Crystal  Symmetry  Case  Functional  Remark  Result
diamond cubic Si  Fd-3m  Cl on Si's site  HSE06  -  distance from the Cl atom to its nearest neighbour, Si (charge 0) 2.33 Å; displacement of the Cl atom from the lattice site (charge 0) 0.60 Å
Si2ON2  Cmc21, No. 36  point defect Cl_O  DD-RSH-CAM  this charge state isn't settled  distance from the Cl atom to its nearest neighbour, Si (charge -2) 2.40 Å; displacement of the Cl atom from the lattice site (charge -2) 1.94 Å; distance from the Cl atom to its nearest neighbour, Si (charge -3) 2.44 Å; displacement of the Cl atom from the lattice site (charge -3) 1.97 Å